Tl2ReTcS4 [P1] was studied in G₀W₀@r2SCAN (with r2SCAN's spin-orbit coupling added), where its calculated smallest direct gap from G0W0 with spin-orbit coupling equals 1.68 eV and its calculated energy difference between the lowest direct and fundamental quasiparticle gaps (G₀W₀ including spin–orbit coupling) equals 0.17 eV.
Within G₀W₀@r2SCAN (with r2SCAN's spin-orbit coupling added), chalcopyrite zinc germanium dinitride is found to have a calculated smallest direct gap from G0W0 with spin-orbit coupling of 3.15 eV and a calculated energy difference between the lowest direct and fundamental quasiparticle gaps (G₀W₀ including spin–orbit coupling) of 0.00 eV.
HgTiO₃ (mercury titanate) [No. 161] was studied in G₀W₀@r2SCAN (with r2SCAN's spin-orbit coupling added), where its calculated smallest direct gap from G0W0 with spin-orbit coupling equals 2.57 eV and its calculated energy difference between the lowest direct and fundamental quasiparticle gaps (G₀W₀ including spin–orbit coupling) equals 0.00 eV.
Sn₂OF₂ [No. 12] was studied in G₀W₀@r2SCAN (with r2SCAN's spin-orbit coupling added), where its calculated smallest direct gap from G0W0 with spin-orbit coupling equals 4.79 eV and its calculated energy difference between the lowest direct and fundamental quasiparticle gaps (G₀W₀ including spin–orbit coupling) equals 0.17 eV.
LuYGaSbO₇ [No. 74] was studied in G₀W₀@r2SCAN (with r2SCAN's spin-orbit coupling added), where its calculated smallest direct gap from G0W0 with spin-orbit coupling equals 5.01 eV and its calculated energy difference between the lowest direct and fundamental quasiparticle gaps (G₀W₀ including spin–orbit coupling) equals 0.00 eV.
Within G₀W₀@r2SCAN (with r2SCAN's spin-orbit coupling added), ScGaAl₂O₆ [No. 33] is found to have a calculated smallest direct gap from G0W0 with spin-orbit coupling of 7.01 eV and a calculated energy difference between the lowest direct and fundamental quasiparticle gaps (G₀W₀ including spin–orbit coupling) of 0.02 eV.
Within G₀W₀@r2SCAN (with r2SCAN's spin-orbit coupling added), ZrCl2 [P63/mmc] is found to have a calculated smallest direct gap from G0W0 with spin-orbit coupling of 2.08 eV and a calculated energy difference between the lowest direct and fundamental quasiparticle gaps (G₀W₀ including spin–orbit coupling) of 0.59 eV.
MgBe₂S₃ [No. 36] was studied in G₀W₀@r2SCAN, where its calculated smallest direct gap from G0W0 with spin-orbit coupling equals 5.90 eV and its calculated energy difference between the lowest direct and fundamental quasiparticle gaps (G₀W₀ including spin–orbit coupling) equals 0.00 eV.
ordered Sr₀.₇₅Ca₀.₂₅B₂O₄ [No. 3] was studied in G₀W₀@r2SCAN (with r2SCAN's spin-orbit coupling added), where its calculated smallest direct gap from G0W0 with spin-orbit coupling equals 8.40 eV and its calculated energy difference between the lowest direct and fundamental quasiparticle gaps (G₀W₀ including spin–orbit coupling) equals 0.17 eV.
SrBr2 [P4/n] was studied in G₀W₀@r2SCAN (with r2SCAN's spin-orbit coupling added), where its calculated smallest direct gap from G0W0 with spin-orbit coupling equals 6.80 eV and its calculated energy difference between the lowest direct and fundamental quasiparticle gaps (G₀W₀ including spin–orbit coupling) equals 0.00 eV.
Within G₀W₀@r2SCAN (with r2SCAN's spin-orbit coupling added), Th(TeO₃)₂ (thorium tellurite) [No. 14] is found to have a calculated smallest direct gap from G0W0 with spin-orbit coupling of 5.60 eV and a calculated energy difference between the lowest direct and fundamental quasiparticle gaps (G₀W₀ including spin–orbit coupling) of 0.04 eV.
TlBa₂TaO₆ [No. 225] was studied in G₀W₀@r2SCAN (with r2SCAN's spin-orbit coupling added), where its calculated smallest direct gap from G0W0 with spin-orbit coupling equals 4.62 eV and its calculated energy difference between the lowest direct and fundamental quasiparticle gaps (G₀W₀ including spin–orbit coupling) equals 0.26 eV.
Within G₀W₀@r2SCAN (with r2SCAN's spin-orbit coupling added), Ba₃Au₂Al₂O₅ [No. 199] is found to have a calculated smallest direct gap from G0W0 with spin-orbit coupling of 3.37 eV and a calculated energy difference between the lowest direct and fundamental quasiparticle gaps (G₀W₀ including spin–orbit coupling) of 0.11 eV.
Within G₀W₀@r2SCAN, MgAlSiP₃ [No. 21] is found to have a calculated smallest direct gap from G0W0 with spin-orbit coupling of 2.26 eV and a calculated energy difference between the lowest direct and fundamental quasiparticle gaps (G₀W₀ including spin–orbit coupling) of 0.00 eV.
NaCaI₃ [No. 70] was studied in G₀W₀@r2SCAN (with r2SCAN's spin-orbit coupling added), where its calculated smallest direct gap from G0W0 with spin-orbit coupling equals 6.02 eV and its calculated energy difference between the lowest direct and fundamental quasiparticle gaps (G₀W₀ including spin–orbit coupling) equals 0.00 eV.
Cs₃AgAl₄O₈ [No. 2] was studied in G₀W₀@r2SCAN (with r2SCAN's spin-orbit coupling added), where its calculated smallest direct gap from G0W0 with spin-orbit coupling equals 5.71 eV and its calculated energy difference between the lowest direct and fundamental quasiparticle gaps (G₀W₀ including spin–orbit coupling) equals 0.12 eV.
ordered Na₂Sn₀.₅Ge₀.₅BrCl₃ [No. 1] was studied in G₀W₀@r2SCAN (with r2SCAN's spin-orbit coupling added), where its calculated smallest direct gap from G0W0 with spin-orbit coupling equals 4.69 eV and its calculated energy difference between the lowest direct and fundamental quasiparticle gaps (G₀W₀ including spin–orbit coupling) equals 0.07 eV.
Mg3TeSe2 [Cc] was studied in G₀W₀@r2SCAN (with r2SCAN's spin-orbit coupling added), where its calculated smallest direct gap from G0W0 with spin-orbit coupling equals 3.99 eV and its calculated energy difference between the lowest direct and fundamental quasiparticle gaps (G₀W₀ including spin–orbit coupling) equals 0.00 eV.
ordered Rb₀.₂₅K₀.₇₅HgSbTe₂.₅Se₀.₅ [No. 6] was studied in G₀W₀@r2SCAN (with r2SCAN's spin-orbit coupling added), where its calculated smallest direct gap from G0W0 with spin-orbit coupling equals 1.58 eV and its calculated energy difference between the lowest direct and fundamental quasiparticle gaps (G₀W₀ including spin–orbit coupling) equals 0.00 eV.
Within G₀W₀@r2SCAN (with r2SCAN's spin-orbit coupling added), BiNbO₄ (bismuth orthoniobate) [No. 13] is found to have a calculated smallest direct gap from G0W0 with spin-orbit coupling of 3.34 eV and a calculated energy difference between the lowest direct and fundamental quasiparticle gaps (G₀W₀ including spin–orbit coupling) of 0.00 eV.
InTa(CN2)F4 [I-4m2] was studied in G₀W₀@r2SCAN (with r2SCAN's spin-orbit coupling added), where its calculated smallest direct gap from G0W0 with spin-orbit coupling equals 4.99 eV and its calculated energy difference between the lowest direct and fundamental quasiparticle gaps (G₀W₀ including spin–orbit coupling) equals 0.03 eV.
MgBe₅N₄ [No. 160] was studied in G₀W₀@r2SCAN, where its calculated smallest direct gap from G0W0 with spin-orbit coupling equals 5.74 eV and its calculated energy difference between the lowest direct and fundamental quasiparticle gaps (G₀W₀ including spin–orbit coupling) equals 1.36 eV.
Within G₀W₀@r2SCAN, olivine-type beryllium aluminium oxide is found to have a calculated smallest direct gap from G0W0 with spin-orbit coupling of 10.04 eV and a calculated energy difference between the lowest direct and fundamental quasiparticle gaps (G₀W₀ including spin–orbit coupling) of 0.00 eV.
Within G₀W₀@r2SCAN, CaV₂O₆ (calcium metavanadate) [No. 31] is found to have a calculated smallest direct gap from G0W0 with spin-orbit coupling of 2.54 eV and a calculated energy difference between the lowest direct and fundamental quasiparticle gaps (G₀W₀ including spin–orbit coupling) of 0.00 eV.